First-principles data

Al(CH3O)(CH3)2 adsorbed on Al-terminated Al3Ta(110) was studied in rev-vdW-DF2, where its C-O bond length within the adsorbate equals 1.44 Å.